According to LC-ωPBE-D3(BJ)/SMD//B3LYP-D4, aqueous Ti–N bond cleavage by HF and H₃O⁺ in the TiF₃-NH₂ cluster model of an oxidized titanium nitride surface (3 extra explicit H2O, [preassociated etchant] = 1 M, via initial coordination of the entering group to the metal) (remark: this method missed its lab check; includes the metal's uptake of water; the metal may hold too few waters) has a Gibbs free energy of association of the separated reactants into the reactant complex at 25 °C of -97.0 kJ/mol, a Gibbs free energy of the first transition state (Ti-F bond formation and H transfer) relative to the separated reactants at 25 °C of -55.6 kJ/mol, a ΔG of the intermediate vs. separated reactants (bond intact, new ligand other than H2O on the metal, 25 °C) of -119.9 kJ/mol, a Gibbs free energy of TS2 (Ti–N bond cleavage with H transfer) relative to the separated reactants at 25 °C of -56.9 kJ/mol and a G_rel of the product complex (25 °C, reference: infinitely separated reactants) of -167.9 kJ/mol.